{"formula": "NbMoGe4 (110) surface", "sg": "C2/m", "case": "film thickness 9.3 Å", "xc": "DFT-HSE06", "density of electronic states g(E) within roughly 0.2 eV on either side of the Fermi level [states/eV per atom]": 0.429}
{"formula": "Ti3MoPt (001) surface", "sg": "Cmcm", "case": "film thickness 4.4 Å", "xc": "r2SCAN+SOC", "density of electronic states g(E) within roughly 0.2 eV on either side of the Fermi level [states/eV per atom]": 0.973}
{"formula": "Fe5NiAl6 (010) surface", "sg": "Cmmm", "case": "film thickness 6.0 Å", "xc": "DFT-HSE06", "density of electronic states g(E) within roughly 0.2 eV on either side of the Fermi level [states/eV per atom]": 0.235, "spin polarization ratio near the Fermi energy [%]": 36.78, "maximum local spin moment [Bohr magnetons]": 2.772}
{"formula": "ScHfRhCo", "sg": "F-43m", "case": "(110) surface, 4.5 Å film", "xc": "r2SCAN+SOC", "density of electronic states g(E) within roughly 0.2 eV on either side of the Fermi level [states/eV per atom]": 0.828, "maximum local spin moment [Bohr magnetons]": 1.256, "maximum absolute local orbital moment [Bohr magnetons]": 0.068}